Computed values

| formula | space group | case | method | remark | result |
|---|---|---|---|---|---|
| Si2GeO6 | C222 | at 2.5 GPa | GGA-PBEsol | - | a 5.111 Å; unit-cell edge length b 8.948 Å; cell length c 5.649 Å; calculated density 2.890 g/cc; average nearest-neighbor distance ⟨d_NN⟩ 1.624 Å; smallest first-neighbour distance of oxygen 1.607 Å |
| scandium gallium oxide ScGa3O6 | Cm | - | GGA-PBE | - | calculated direct gap E_g,dir 2.940 eV |
| platinum palladium silicide PtPdSi2 | Cc | - | GGA-PBE | - | cell volume per atom 15.2 Å³/atom |
| HfSi2O6 | C222 | - | GGA-PBEsol | doubtful | orientationally averaged effective hole mass (harmonic average) 1.974 mₑ |
| ordered Sc0.25Al0.75N | Pm | - | GGA-PBEsol | - | average Sc-site bond length (4 nearest neighbors) 2.055 Å |
| Au6GaAlH12 | R-3m | at 1 GPa | LDA | - | calculated energy gap 0.00 eV |
| molybdenum rhenium sulfide Mo2ReS6 | P3m1 | - | PBE+D3(BJ) | - | cell volume per atom 17.1 Å³/atom |
| ordered Ge0.5Si0.5P | P3m1 | at 2 GPa | LDA | - | effective mass of electrons 0.41 mₑ |
| tantalum niobium oxide TaNbO5 | Pm | - | LDA | - | cell volume per atom 13.3 Å³/atom |
| KWN2F | P4/mmm | - | PET-MAD-S 1.6 (machine-learned potential) | - | C44 75.86 GPa; Poisson's ratio (Voigt–Reuss–Hill average) 0.215; aggregate compressional wave velocity V_P 6.688 km s⁻¹; transverse acoustic velocity v_T in polycrystalline form 4.028 km s⁻¹; θ_D from elastic constants 561.5 K |
| scandium indium aluminum nitride Sc3InAlN5 | Cm | - | r²SCAN | - | effective mass of electrons 0.46 mₑ |
| Na2GeS3 | Cmc2_1 | - | rSCAN | - | formation enthalpy -0.99 eV atom⁻¹ |
| zirconium tungsten molybdenum nitride ZrWMo2N4 | P2/m | -1.5% uniaxial strain along [010] | PET-MAD-S 1.6 (machine-learned potential) | - | cell volume per atom 10.5 Å³/atom |
| titanium tin oxide Ti3SnO8 | C2/m | +1.2% biaxial strain in the (001) plane | LDA | - | cell volume per atom 10.7 Å³/atom |
| sodium bismuth telluride NaBiTe2 | R-3m | - | HSE06@PBE | - | calculated energy gap 1.56 eV |
| TaMo2N3 | P-6m2 | - | GGA-PBEsol | - | lowest optical phonon frequency at Γ (imaginary shown as negative) 90.47 cm-1 |